| crystal | symmetry | system | functional | remark | result |
|---|---|---|---|---|---|
| tetragonal TiAl | P4/mmm | suspended 0.45 nm diameter [100]-oriented nanowire, indices of the four-atom cell, 4 atoms per repeat, as Al2Ti2, 300 K, current along the wire | DFT-r2SCAN | not checked against measurements; magnetic here, unlike the bulk, perhaps spuriously | G$_{ball}$ 1.19 G₀; ballistic conductance per unit area 0.569 ×10¹⁵ S/m²; ballistic conductance per unit area normalised by its bulk value 0.667; conductivity relative to bulk at the same constant relaxation time 0.404; percentage of ballistic conductance carried by majority-spin electrons 0.0 % |
| cubic Ag | Fm$\bar{3}$m | suspended 1.06 nm diameter [100]-oriented nanowire, periodic cell of 21 atoms, current parallel to the wire, at 300 K | RPBE on rescaled r2SCAN geometries | not checked against measurements | conductance in the ballistic limit (Fermi energy shifted by -0.2 eV) 8.92 G₀; conductance in the ballistic limit (Fermi energy shifted by -0.1 eV) 9.88 G₀; conductance in the ballistic limit (Fermi energy shifted by +0.1 eV) 7.82 G₀; conductance in the ballistic limit (Fermi energy shifted by +0.2 eV) 7.26 G₀ |
| PtSi | Pnma | free-standing 0.57 nm diameter [010] nanowire, 6 atoms per repeat, as Pt3Si3, 300 K, current along the wire | PBEsol on rescaled r2SCAN geometries | not checked against measurements; run without spin, though it may be magnetic | conductance in the ballistic limit (Fermi energy shifted by -0.2 eV) 3.57 G₀; conductance in the ballistic limit (Fermi energy shifted by -0.1 eV) 3.42 G₀; conductance in the ballistic limit (Fermi energy shifted by +0.1 eV) 2.15 G₀; conductance in the ballistic limit (Fermi energy shifted by +0.2 eV) 1.30 G₀ |
| Cu | Fm-3m | free-standing 0.85 nm diameter [111] nanowire, 31 atoms per repeat, 300 K, current along the wire | RPBE on rescaled r2SCAN geometries | not checked against measurements | G$_{ball}$ 7.11 G₀; ballistic conductance per unit area 0.912 ×10¹⁵ S/m²; ballistic conductance per unit area normalised by its bulk value 0.857; conductivity relative to bulk at the same constant relaxation time 0.487 |